crystal	space group	case	theory	result
La2MgSi2	P4/mbm, #127	neutral vacant Mg site, periodic cell with 30 atoms	OFR2	density of states within about 0.4 eV of the Fermi energy 0.495 states/eV per atom
PSr2	R-3m, #166	(11-20) face, 8.8 Å slab	MS-B86bl	EA 2.18 eV